compound  system  functional  remark  result
*CHC → *C2 + *H over Rh(111)  -  harmonic transition-state theory on r2SCAN+rVV10//rev-vdW-DF2  the same calculation in rev-vdW-DF2 missed its lab check on barriers; the slab's lower magnetic state isn't used  log10 of the forward rate constant in s⁻¹ at 200 °C 0.7; log10 of the forward rate constant in s⁻¹ at 300 °C 2.9; log10 of the forward rate constant in s⁻¹ at 400 °C 4.5; log₁₀(k_−1/s⁻¹), reverse step, per site with θ = 1 for each reacting adsorbate, T = 300 °C 6.4
reaction Ti(C6H6)* → Ti* + C6H6* on Si-terminated TiSi(210) (axes b < c < a)  -  harmonic transition-state theory on r2SCAN+rVV10//rev-vdW-DF2  the same calculation in rev-vdW-DF2 missed its lab check on barriers; no saddle was found on the path  log10 of the forward rate constant in s⁻¹ at 200 °C -4.1; log10 of the forward rate constant in s⁻¹ at 300 °C -0.7; log10 of the forward rate constant in s⁻¹ at 400 °C 1.7; log₁₀(k_−1/s⁻¹), reverse step, per site with θ = 1 for each reacting adsorbate, T = 300 °C 12.9
SiBr2I(ads) → SiBrI(ads) + Br(ads) on Si-terminated tetragonal WSi2(112)  -  harmonic transition-state theory on rev-vdW-DF2  this method missed its lab check on barriers; the saddle is mainly another motion than the bond's breaking  log10 of the forward rate constant in s⁻¹ at 200 °C 11.7; log10 of the forward rate constant in s⁻¹ at 300 °C 11.8; log10 of the forward rate constant in s⁻¹ at 400 °C 11.8; log₁₀(k_−1/s⁻¹), reverse step, per site with θ = 1 for each reacting adsorbate, T = 300 °C 7.0
the reaction CH3CHC(O)CHCCHC* → CH2CHC(O)CHCCHC* + H* on Ru(0001)  -  harmonic transition-state theory on r2SCAN+rVV10//rev-vdW-DF2  the same calculation in rev-vdW-DF2 missed its lab check on barriers  log10 of the forward rate constant in s⁻¹ at 200 °C 10.7; log10 of the forward rate constant in s⁻¹ at 300 °C 11.1; log10 of the forward rate constant in s⁻¹ at 400 °C 11.3; log₁₀(k_−1/s⁻¹), reverse step, per site with θ = 1 for each reacting adsorbate, T = 300 °C 4.6
CH2CHCHCH2* + O* → CH2CHCCH2* + OH* on Ir(211)  -  harmonic transition-state theory on r2SCAN+rVV10//rev-vdW-DF2  the same calculation in rev-vdW-DF2 missed its lab check on barriers  log10 of the forward reaction rate per site in s⁻¹ at unit coverages and 200 °C -10.2; log10 of the forward reaction rate per site in s⁻¹ at unit coverages and 300 °C -6.2; log10 of the forward reaction rate per site in s⁻¹ at unit coverages and 400 °C -3.3; log₁₀(k_−1/s⁻¹), reverse step, per site with θ = 1 for each reacting adsorbate, T = 300 °C -2.2
splitting of chemisorbed SiFI into adsorbed SiI and a fluorine adatom on Si-terminated NiSi2(111)  -  harmonic transition-state theory on RPBE//rev-vdW-DF2  only an estimate, as no saddle converged  log10 of the forward rate constant in s⁻¹ at 200 °C 6.1; log10 of the forward rate constant in s⁻¹ at 300 °C 7.3; log10 of the forward rate constant in s⁻¹ at 400 °C 8.1; log₁₀(k_−1/s⁻¹), reverse step, per site with θ = 1 for each reacting adsorbate, T = 300 °C 4.5
elementary step CH2CNCH2* → CH2N* + CH2C* on θ-CuAl2(001) with Al termination  -  harmonic transition-state theory on rev-vdW-DF2  this method missed its lab check on barriers; the surface itself rearranges; the barrier may be too low, as DFT didn't follow the whole path  log10 of the forward rate constant in s⁻¹ at 200 °C 1.5; log10 of the forward rate constant in s⁻¹ at 300 °C 3.8; log10 of the forward rate constant in s⁻¹ at 400 °C 5.5
transfer of one hydrogen atom from adsorbed COH to the Mo/N-terminated β-Mo2N(001) surface to leave adsorbed CO  -  harmonic transition-state theory on optB88-vdW//rev-vdW-DF2  the same calculation in rev-vdW-DF2 missed its lab check on barriers  log10 of the forward rate constant in s⁻¹ at 200 °C 5.1; log10 of the forward rate constant in s⁻¹ at 300 °C 6.6; log10 of the forward rate constant in s⁻¹ at 400 °C 7.6; log₁₀(k_−1/s⁻¹), reverse step, per site with θ = 1 for each reacting adsorbate, T = 300 °C -1.3
CH3CC* → CH2CC* + H* on Al/Ni-terminated NiAl(110)  -  harmonic transition-state theory on rev-vdW-DF2  this method missed its lab check on barriers  log10 of the forward rate constant in s⁻¹ at 200 °C -0.5; log10 of the forward rate constant in s⁻¹ at 300 °C 1.7; log10 of the forward rate constant in s⁻¹ at 400 °C 3.3; log₁₀(k_−1/s⁻¹), reverse step, per site with θ = 1 for each reacting adsorbate, T = 300 °C 5.9
SiH2 transfer from adsorbed cyclo[CH(SiH2)CHCHCHCH] to the Si-terminated C49-TiSi2(021) surface (axes a < c < b) to leave adsorbed Cp  -  harmonic transition-state theory on RPBE//rev-vdW-DF2  -  log10 of the forward rate constant in s⁻¹ at 200 °C 12.0; log10 of the forward rate constant in s⁻¹ at 300 °C 12.6; log10 of the forward rate constant in s⁻¹ at 400 °C 13.0; log₁₀(k_−1/s⁻¹), reverse step, per site with θ = 1 for each reacting adsorbate, T = 300 °C 10.0
reaction Cu(Me-amd)* → Cu(CH3NC(CH3)NCH2)* + H* on Cu(111)  Me-amd: N,N'-dimethylacetamidinate  harmonic transition-state theory on RPBE//rev-vdW-DF2  -  log10 of the forward rate constant in s⁻¹ at 200 °C 4.2; log10 of the forward rate constant in s⁻¹ at 300 °C 5.8; log10 of the forward rate constant in s⁻¹ at 400 °C 7.0; log₁₀(k_−1/s⁻¹), reverse step, per site with θ = 1 for each reacting adsorbate, T = 300 °C 8.5; reactive sticking coefficient at 300 °C (log10) -1.7
surface reaction Al(CH3)2ClF_ads → Al(CH3)ClF_ads + CH3_ads at the Al/Rh-terminated (110) surface of RhAl  -  harmonic transition-state theory on optB88-vdW//rev-vdW-DF2  the same calculation in rev-vdW-DF2 missed its lab check on barriers; an earlier saddle may be higher  log10 of the forward rate constant in s⁻¹ at 200 °C 7.8; log10 of the forward rate constant in s⁻¹ at 300 °C 8.4; log10 of the forward rate constant in s⁻¹ at 400 °C 8.9; log₁₀(k_−1/s⁻¹), reverse step, per site with θ = 1 for each reacting adsorbate, T = 300 °C 6.4